crystal & symmetry & case & functional & remark & result \\
\hline
La6Al2O & Fm-3m & +0.75% uniaxial strain along [110] & hybrid DFT (HSE06) & - & density of states N(E) averaged over approximately EF ± 0.2 eV 0.710 states/eV per atom; total energy per atom referenced to zero strain 0.303 meV atom⁻¹; stress along the uniaxial loading direction (positive for tension) 0.491 GPa \\
Ta4NbMoC3 & P3m1, #156 & - & HISS & doubtful: the k-mesh, or the interpolation on it, may be too coarse & density of states N(E) averaged over approximately EF ± 0.2 eV 0.244 states/eV per atom \\
IrAgCu2 & P2/m, #10 & - & hybrid DFT (HSE06) & - & density of states N(E) averaged over approximately EF ± 0.2 eV 0.575 states/eV per atom; ⟨vF⟩ 4.256 10⁵ m/s \\
AlZrZn2 & P4/mmm & - & WC & - & density of states N(E) averaged over approximately EF ± 0.2 eV 0.466 states/eV per atom; ⟨vF⟩ 5.857 10⁵ m/s \\
Rh2In3 & P-3m1 & - & DFT (PBEsol) & - & density of states N(E) averaged over approximately EF ± 0.2 eV 0.643 states/eV per atom; G_Hill 48.23 GPa; E_VRH 129.0 GPa; C11 197.4 GPa; C12 101.1 GPa; C13 86.29 GPa \\
MnRh2Ga & Fm-3m, #225 & uniaxial [001] strain of -0.75% & HSEsol & - & density of states N(E) averaged over approximately EF ± 0.2 eV 0.282 states/eV per atom; spin polarization near the Fermi level 13.72 %; maximum local spin moment 4.153 μB; total energy per atom referenced to zero strain 0.479 meV atom⁻¹; stress along the uniaxial loading direction (positive for tension) -1.552 GPa \\
ordered ScGa0.5Al1.5 & R-3m, #166 & - & hybrid DFT (HSE06) & - & density of states N(E) averaged over approximately EF ± 0.2 eV 0.436 states/eV per atom \\
rock-salt GaTe & Fm-3m & -1% uniaxial strain along [111] & DFT (r2SCAN) & - & density of states N(E) averaged over approximately EF ± 0.2 eV 0.391 states/eV per atom; ⟨vF⟩ 11.49 10⁵ m/s; total energy per atom referenced to zero strain 0.372 meV atom⁻¹; stress along the uniaxial loading direction (positive for tension) -0.559 GPa \\
Ni2B & C2/m & - & DFT (PBEsol) & - & density of states N(E) averaged over approximately EF ± 0.2 eV 0.465 states/eV per atom; G_Hill 100.4 GPa; E_VRH 267.1 GPa; polarization-averaged intraband plasma energy 4.564 eV; mean ρ0 × λ over crystal directions 9.649 10⁻¹⁶ Ω m²; Poisson's ratio νH in the Hill approximation 0.330 \\
In3Ga2N4As & R3m, #160 & uniaxial [0001] strain of +2.25% & MS-B86bl & - & density of states N(E) averaged over approximately EF ± 0.2 eV 0.037 states/eV per atom \\
ordered In0.75Ga0.25 & Pm-3m, #221 & - & DFT (PBEsol) & doubtful: the k-mesh, or the interpolation on it, may be too coarse & density of states N(E) averaged over approximately EF ± 0.2 eV 0.539 states/eV per atom; ⟨vF⟩ 11.17 10⁵ m/s \\
AgCuC2 & C2/m, #12 & - & AM05 & - & density of states N(E) averaged over approximately EF ± 0.2 eV 0.348 states/eV per atom; ⟨vF⟩ 6.289 10⁵ m/s \\